Formula & Space group & Method & Phonon mean free path at which the normalized cumulative κL reaches 0.5 (BTE with r2SCAN, T = 300 K) [nm] & 4ph scattering rate Γ_4ph normalised by the total rate for heat-carrying modes at 300 K (BTE with r2SCAN force constants) [%] \\
\hline
CrVO2(OH)2 & P2_1/c, no. 14 & r2SCAN+rVV10 & 79.0 & 4.0 \\